formula, space group, functional, remark, energy of mixing from HfC and NbC in the Fm-3m structure [meV/atom]
HfNbC₂, P4/mmm, GGA-PBE, doubtful, -2.577
Hf₃NbC₄, Pm-3m, GGA-PBEsol, doubtful, -10.45
HfNb₃C₄, Pm-3m, GGA-PBEsol, doubtful, -10.80